DFT results

r²SCAN predicts that InAl7As7P [Cm, no. 8] has a shortest Al–neighbor distance in the first coordination shell of 2.386 Å and a maximum distance from Al to its first-shell neighbors of 2.482 Å.